Crystal & Case & Functional & Remark & Reaction energy ΔE_r from the isolated reactants to the product [eV] \\
\hline
Si(111) with one H on each top Si atom & etch step (*Si)3SiF + F2(g) → (*Si)2SiF2 + *SiF (F2 breaking the Si-Si back bond), 1.15 nm² supercell & HSE06-D3(BJ)//r²SCAN+rVV10 & not checked against measurements & -6.61 \\